Q: What does an independent-particle absorption spectrum (r²SCAN+U, shifted to HSE06's gap) give for Ni3SiO6 (R3, no. 146) (gap: HSE06, wavelength: 589, thickness: 500)?
A: The theoretical energy of the absorption threshold above the fundamental gap is 0.05 eV, the refractive index at 589 nm is 3.18 and the birefringence at a wavelength of 589 nm is 0.362.

Task: estimate the Boltzmann equation in PET-MAD, on a structure that the potential relaxed and DFT didn't result for K2BaTiO4 (Pnma, no. 62) (temperature: 300).
Answer: ratio of coherences' conductivity κC to total lattice thermal conductivity at room temperature (Boltzmann equation, machine-learned force field) 19.01 %, four-phonon scattering fraction for heat-carrying phonons at room temperature (BTE, MLIP) 5.9 %, phonon mean free path at which the normalized cumulative κL reaches 0.5 (BTE with an MLFF, T = 300 K) 8.5 nm, MLIP lattice thermal conductivity in the a direction at room temperature from the phonon BTE 1.47 W/(m·K), BTE-calculated LTC along the b axis at room temperature using a machine-learning force field (MLFF) 3.34 W/(m·K) and lattice contribution to the c-axis thermal conductivity at room temperature from Boltzmann transport theory with a machine learning potential (MLP) 1.16 W/(m·K)

Task: estimate the HSE06 result for Cs2Pb2O3 (Pnna, no. 52).
Answer: magnetic moment 0.00 Bohr magnetons per atom

Q: What does r²SCAN+rVV10 give for Ba3SiTe5 (Pnma, no. 62)?
A: The rigidity modulus is 14 GPa and the tensile modulus is 37 GPa.